| crystal | case | method | remark | result |
|---|---|---|---|---|
| free-standing (211) slab of antipolar orthorhombic (Pbca) ZrO2 with 5 cation layers | indexed in a 10.1 × 5.3 × 5.1 Å basis, double-sided H2O adsorption, 4 per side per 91 Å² cell | r2SCAN+rVV10 | not checked against measurements | mean QTAIM charge of the cations in cation plane 1 from the surface (top and bottom averaged) 2.67 e; mean QTAIM charge of the cations in cation plane 2 from the surface (top and bottom averaged) 2.68 e; mean QTAIM charge of the cations in cation plane 3 from the surface (top and bottom averaged) 2.68 e |
| gas-phase dissociative ionization e⁻ + SiMe3(OPh) → SiMe3⁺ + OPh + 2 e⁻ | - | PBE0-D3(BJ)//ωB97X-D3(BJ) | not checked against measurements | minimum energy thermochemically required for the reaction at 0 K 10.33 eV |